First-principles data

compound & space group & case & method & remark & result \\
\hline
La2PbGeO6 & P4/mmm, #123 & - & WC & - & density of states within about 0.2 eV of the Fermi level 0.550 states/eV per atom \\
rock-salt lanthanum monosulfide & Fm-3m, #225 & - & MS2 & - & density of states within about 0.2 eV of the Fermi level 0.548 states/eV per atom; mean Fermi velocity 7.296 10⁵ m/s \\
TiVSiGe & Pm & - & PW91 & - & density of states within about 0.2 eV of the Fermi level 0.659 states/eV per atom; mean Fermi velocity 3.370 10⁵ m/s \\
GaAl & R-3m & - & rSCAN & - & density of states within about 0.2 eV of the Fermi level 0.376 states/eV per atom; mean Fermi velocity 15.10 10⁵ m/s \\
CuC2N2S2 & P-1, #2 & +2% biaxial strain in the (010) plane & r2SCAN+D4 & - & density of states within about 0.2 eV of the Fermi level 0.227 states/eV per atom \\
silicon carbide & Cm, #8 & - & rSCAN & - & density of states within about 0.2 eV of the Fermi level 0.146 states/eV per atom \\
MnPb & P213 & - & PBEsol & doubtful & density of states within about 0.2 eV of the Fermi level 0.925 states/eV per atom \\
Ba2AuSbS4 & Pmmm & at 0.5 GPa & r2SCAN+D3(BJ) & doubtful & density of states within about 0.2 eV of the Fermi level 0.267 states/eV per atom \\
HfWN2 & P-6m2, #187 & +2% biaxial strain in the (10-10) plane, other dimensions held & r²SCAN & - & density of states within about 0.2 eV of the Fermi level 0.084 states/eV per atom; energy relative to the unstrained cell 19.85 meV/atom; mean in-plane stress, positive in tension 13.86 GPa \\
Hf2Zr3CN4 & R-3m, #166 & - & LDA & - & density of states within about 0.2 eV of the Fermi level 0.301 states/eV per atom \\
Co2NiCu & P-6m2, #187 & - & PBE & - & density of states within about 0.2 eV of the Fermi level 0.945 states/eV per atom; mean Fermi velocity 3.161 10⁵ m/s; spin polarisation near the Fermi level -66.24 %; largest spin moment on one atom 1.683 μB; Drude plasma energy (mean over directions) 6.046 eV; Drude plasma energy (in the basal plane) 6.345 eV \\
AlB2-type yttrium diboride & - & +2% biaxial strain in the (0001) plane & PBE & - & density of states within about 0.2 eV of the Fermi level 0.313 states/eV per atom; mean Fermi velocity 6.042 10⁵ m/s; energy relative to the unstrained cell 10.98 meV/atom; mean in-plane stress, positive in tension 7.281 GPa \\
TiSnS2Se2 & Pm, #6 & - & PBE+D3(BJ) & - & density of states within about 0.2 eV of the Fermi level 0.225 states/eV per atom \\
Ta2NbC3 & Immm, #71 & - & revPBE & - & density of states within about 0.2 eV of the Fermi level 0.311 states/eV per atom \\
Hf2TaSe6 & P-3m1 & - & optB88-vdW & - & density of states within about 0.2 eV of the Fermi level 0.285 states/eV per atom \\
HfTa3C4 & C2/m, #12 & - & PBEsol & - & density of states within about 0.2 eV of the Fermi level 0.284 states/eV per atom \\